| Formula | Symmetry | Functional | Electronic DOS in a window of about ±0.4 eV centered on the Fermi energy [states/eV per atom] |
|---|---|---|---|
| Ba2Ir3O8 | C2/m | SG4 | 0.469 |